Simulation summary

[r2SCAN + a Boltzmann size-effect model] B19 WIr in Pmma, (110) top surface, current in that plane and perpendicular to [001], single crystal with fully diffuse surfaces (remark: not checked against measurements; its bulk resistivity comes from a calculation that missed its lab check): thin-film resistivity at 295 K (5 nm thick) = 19.6 μΩ cm, thin-film resistivity at 295 K (10 nm thick) = 15.6 μΩ cm, thin-film resistivity at 295 K (20 nm thick) = 13.6 μΩ cm
[r2SCAN + a Boltzmann size-effect model] 4H-Ag in P63/mmc, (10-11) top surface, current in that plane and perpendicular to [-12-10], single crystal with fully diffuse surfaces: thin-film resistivity at 295 K (5 nm thick) = 9.22 μΩ cm, thin-film resistivity at 295 K (10 nm thick) = 5.84 μΩ cm, thin-film resistivity at 295 K (20 nm thick) = 3.96 μΩ cm
[r2SCAN + a Boltzmann size-effect model] Ti2AlN in P63/mmc, (0001) top surface, current along [11-20], single crystal with fully diffuse surfaces (remark: not checked against measurements; its bulk resistivity comes from a calculation that missed its lab check): thin-film resistivity at 295 K (5 nm thick) = 22.2 μΩ cm, thin-film resistivity at 295 K (10 nm thick) = 18.9 μΩ cm, thin-film resistivity at 295 K (20 nm thick) = 17.3 μΩ cm
[r2SCAN+SOC + a Boltzmann size-effect model] Pd5Ca in P6/mmm, grain-boundary-free, perfectly rough surfaces (p = 0), orientationally averaged (remark: not checked against measurements; its bulk resistivity comes from a calculation that missed its lab check): thin-film resistivity at 295 K (5 nm thick) = 33.0 μΩ cm, thin-film resistivity at 295 K (10 nm thick) = 27.2 μΩ cm, thin-film resistivity at 295 K (20 nm thick) = 24.3 μΩ cm, thin-film resistivity at 295 K (50 nm thick) = 22.6 μΩ cm
[r2SCAN + a Boltzmann size-effect model] Nb3Be2 in P4/mbm, (101) top surface, current along [010], single crystal with fully diffuse surfaces (remark: not checked against measurements; its bulk resistivity comes from a calculation that missed its lab check): thin-film resistivity at 295 K (5 nm thick) = 59.9 μΩ cm, thin-film resistivity at 295 K (10 nm thick) = 53.6 μΩ cm, thin-film resistivity at 295 K (20 nm thick) = 50.7 μΩ cm
[r2SCAN + a Boltzmann size-effect model] Rh2YSi2 in I4/mmm, J ⟂ [100] within the (001) surface plane, single crystal, Fuchs-Sondheimer-type diffuse surfaces with p = 0 (remark: not checked against measurements; its bulk resistivity comes from a calculation that missed its lab check): thin-film resistivity at 295 K (5 nm thick) = 50.0 μΩ cm, thin-film resistivity at 295 K (10 nm thick) = 38.3 μΩ cm, thin-film resistivity at 295 K (20 nm thick) = 31.7 μΩ cm
[r2SCAN + a Boltzmann size-effect model] CaRh2Ge2 in I4/mmm, (110) top surface, current along [1-10], single crystal with fully diffuse surfaces (remark: not checked against measurements; its bulk resistivity comes from a calculation that missed its lab check): thin-film resistivity at 295 K (5 nm thick) = 35.0 μΩ cm, thin-film resistivity at 295 K (10 nm thick) = 26.2 μΩ cm, thin-film resistivity at 295 K (20 nm thick) = 21.3 μΩ cm
[r2SCAN+SOC + a Boltzmann size-effect model] L12 AlZr3, grain-boundary-free, perfectly rough surfaces (p = 0), orientationally averaged (remark: not checked against measurements; its bulk resistivity comes from a calculation that missed its lab check): thin-film resistivity at 295 K (5 nm thick) = 50.0 μΩ cm, thin-film resistivity at 295 K (10 nm thick) = 42.7 μΩ cm, thin-film resistivity at 295 K (20 nm thick) = 39.2 μΩ cm, thin-film resistivity at 295 K (50 nm thick) = 37.3 μΩ cm
[r2SCAN + a Boltzmann size-effect model] Ni2CaSi2 in I4/mmm, grain-boundary-free, perfectly rough surfaces (p = 0), orientationally averaged (remark: not checked against measurements; its bulk resistivity comes from a calculation that missed its lab check): thin-film resistivity at 295 K (5 nm thick) = 22.3 μΩ cm, thin-film resistivity at 295 K (10 nm thick) = 17.7 μΩ cm, thin-film resistivity at 295 K (20 nm thick) = 15.2 μΩ cm, thin-film resistivity at 295 K (50 nm thick) = 13.8 μΩ cm
[r2SCAN + a Boltzmann size-effect model] CsCl-type PdSc, grain-boundary-free, perfectly rough surfaces (p = 0), orientationally averaged (remark: not checked against measurements; its bulk resistivity comes from a calculation that missed its lab check): thin-film resistivity at 295 K (5 nm thick) = 18.3 μΩ cm, thin-film resistivity at 295 K (10 nm thick) = 14.2 μΩ cm, thin-film resistivity at 295 K (20 nm thick) = 12.1 μΩ cm, thin-film resistivity at 295 K (50 nm thick) = 10.9 μΩ cm
[r2SCAN + a Boltzmann size-effect model] Co2CaSi2 in I4/mmm, (110)-oriented single crystal, current direction [1-10], completely diffuse boundary scattering at the surfaces (remark: not checked against measurements; its bulk resistivity comes from a calculation that missed its lab check): thin-film resistivity at 295 K (5 nm thick) = 28.3 μΩ cm, thin-film resistivity at 295 K (10 nm thick) = 21.4 μΩ cm, thin-film resistivity at 295 K (20 nm thick) = 17.6 μΩ cm
[r2SCAN + a Boltzmann size-effect model] NiAs-type CuSn in P63/mmc, (10-10) top surface, current along [-12-10], single crystal with fully diffuse surfaces (remark: not checked against measurements; its bulk resistivity comes from a calculation that missed its lab check): thin-film resistivity at 295 K (5 nm thick) = 13.2 μΩ cm, thin-film resistivity at 295 K (10 nm thick) = 9.63 μΩ cm, thin-film resistivity at 295 K (20 nm thick) = 7.58 μΩ cm
[r2SCAN+SOC + a Boltzmann size-effect model] Pd5Sr in P6/mmm, grain-boundary-free, perfectly rough surfaces (p = 0), orientationally averaged (remark: not checked against measurements; its bulk resistivity comes from a calculation that missed its lab check): thin-film resistivity at 295 K (5 nm thick) = 34.1 μΩ cm, thin-film resistivity at 295 K (10 nm thick) = 27.9 μΩ cm, thin-film resistivity at 295 K (20 nm thick) = 24.7 μΩ cm, thin-film resistivity at 295 K (50 nm thick) = 22.9 μΩ cm
[r2SCAN + a Boltzmann size-effect model] C54 TiGe2, orientation average, monocrystalline, completely diffuse surface scattering, lattice constants a < b < c (remark: not checked against measurements; its bulk resistivity comes from a calculation that missed its lab check): thin-film resistivity at 295 K (5 nm thick) = 27.8 μΩ cm, thin-film resistivity at 295 K (10 nm thick) = 21.0 μΩ cm, thin-film resistivity at 295 K (20 nm thick) = 17.3 μΩ cm, thin-film resistivity at 295 K (50 nm thick) = 15.1 μΩ cm
[r2SCAN + a Boltzmann size-effect model] Pd3Ca2Ge in R-3m, (11-20)-oriented single crystal, current direction [1-10-1], completely diffuse boundary scattering at the surfaces (remark: not checked against measurements; its bulk resistivity comes from a calculation that missed its lab check): thin-film resistivity at 295 K (5 nm thick) = 25.1 μΩ cm, thin-film resistivity at 295 K (10 nm thick) = 19.1 μΩ cm, thin-film resistivity at 295 K (20 nm thick) = 15.7 μΩ cm
[r2SCAN + a Boltzmann size-effect model] eta2-AlCu, J ⟂ [01-1] within the (011) surface plane, single crystal, Fuchs-Sondheimer-type diffuse surfaces with p = 0 (remark: not checked against measurements; its bulk resistivity comes from a calculation that missed its lab check): thin-film resistivity at 295 K (5 nm thick) = 23.7 μΩ cm, thin-film resistivity at 295 K (10 nm thick) = 15.1 μΩ cm, thin-film resistivity at 295 K (20 nm thick) = 10.5 μΩ cm
[r2SCAN + a Boltzmann size-effect model] Ta in Im-3m, J ⟂ [1-11] within the (110) surface plane, single crystal, Fuchs-Sondheimer-type diffuse surfaces with p = 0: thin-film resistivity at 295 K (5 nm thick) = 18.1 μΩ cm, thin-film resistivity at 295 K (10 nm thick) = 15.9 μΩ cm, thin-film resistivity at 295 K (20 nm thick) = 14.9 μΩ cm
[r2SCAN + a Boltzmann size-effect model] In3Ni2 in P-3m1, J ⟂ [-12-10] within the (10-10) surface plane, single crystal, Fuchs-Sondheimer-type diffuse surfaces with p = 0 (remark: not checked against measurements; its bulk resistivity comes from a calculation that missed its lab check): thin-film resistivity at 295 K (5 nm thick) = 21.7 μΩ cm, thin-film resistivity at 295 K (10 nm thick) = 16.4 μΩ cm, thin-film resistivity at 295 K (20 nm thick) = 13.2 μΩ cm
[r2SCAN + a Boltzmann size-effect model] tetragonal Mo5Si3, (111)-oriented single crystal, current direction [10-1], completely diffuse boundary scattering at the surfaces (remark: not checked against measurements; its bulk resistivity comes from a calculation that missed its lab check): thin-film resistivity at 295 K (5 nm thick) = 57.3 μΩ cm, thin-film resistivity at 295 K (10 nm thick) = 49.0 μΩ cm, thin-film resistivity at 295 K (20 nm thick) = 45.0 μΩ cm
[r2SCAN + a Boltzmann size-effect model] Ta2N in P-3m1, J ⟂ [-12-10] within the (10-10) surface plane, single crystal, Fuchs-Sondheimer-type diffuse surfaces with p = 0 (remark: not checked against measurements; its bulk resistivity comes from a calculation that missed its lab check): thin-film resistivity at 295 K (5 nm thick) = 19.7 μΩ cm, thin-film resistivity at 295 K (10 nm thick) = 16.0 μΩ cm, thin-film resistivity at 295 K (20 nm thick) = 14.3 μΩ cm
[r2SCAN + a Boltzmann size-effect model] MgAu2Ga in P63/mmc, (11-20) top surface, current in that plane and perpendicular to [1-100], single crystal with fully diffuse surfaces (remark: not checked against measurements; its bulk resistivity comes from a calculation that missed its lab check): thin-film resistivity at 295 K (5 nm thick) = 39.5 μΩ cm, thin-film resistivity at 295 K (10 nm thick) = 31.0 μΩ cm, thin-film resistivity at 295 K (20 nm thick) = 25.6 μΩ cm
[r2SCAN + a Boltzmann size-effect model] Cu2La in P6/mmm, (0001)-oriented single crystal, current direction [11-20], completely diffuse boundary scattering at the surfaces (remark: not checked against measurements; its bulk resistivity comes from a calculation that missed its lab check): thin-film resistivity at 295 K (5 nm thick) = 22.1 μΩ cm, thin-film resistivity at 295 K (10 nm thick) = 19.3 μΩ cm, thin-film resistivity at 295 K (20 nm thick) = 17.9 μΩ cm
[r2SCAN + a Boltzmann size-effect model] Mo3Al8 in C2/m, (011)-oriented single crystal, current direction [100], completely diffuse boundary scattering at the surfaces (remark: not checked against measurements; its bulk resistivity comes from a calculation that missed its lab check; it has a gap in HSE06, so may be no metal): thin-film resistivity at 295 K (5 nm thick) = 547 μΩ cm, thin-film resistivity at 295 K (10 nm thick) = 386 μΩ cm, thin-film resistivity at 295 K (20 nm thick) = 290 μΩ cm
[PBEsol + a Boltzmann size-effect model] Al3Ni5 in Cmmm, orientation-averaged, single crystal, totally diffuse boundaries (p = 0), setting with a < b (remark: not checked against measurements; its bulk resistivity comes from a calculation that missed its lab check): thin-film resistivity at 295 K (5 nm thick) = 26.3 μΩ cm, thin-film resistivity at 295 K (10 nm thick) = 20.1 μΩ cm, thin-film resistivity at 295 K (20 nm thick) = 16.8 μΩ cm, thin-film resistivity at 295 K (50 nm thick) = 14.8 μΩ cm